{"formula": "RhCo5Ir3", "sg": "Imm2", "xc": "PBEsol+DMFT", "largest lasting magnetic moment of any d shell in the paramagnetic regime [μB]": 0.429, "highest instantaneous on-site magnetic moment of the d electrons [μB]": 1.555, "quasiparticle mass enhancement": 1.508}
{"formula": "CrAl3(0001) surface", "sg": "P6_3/mmc", "case": "9.1 Å film", "xc": "HSE06", "electronic density of states near the Fermi level (within about 0.2 eV) [states/eV per atom]": 0.336, "spin polarization ratio near the Fermi energy [%]": -37.04, "largest single-site spin moment (m_max) [μB]": 3.624}